At the DFT (PBEsol) level, interstitial O at the asymmetric 48.9° Σ51 (1 -4 0)/(-10 -2 7) grain boundary in bcc Mo (ML-potential energy ranking 2 of 121 (1 = lowest energy), solute loading 0.81 atoms per nm²) (remark: not checked against measurements) shows a segregation energy from its most stable site in bulk Mo (negative if bound) of -2.70 eV.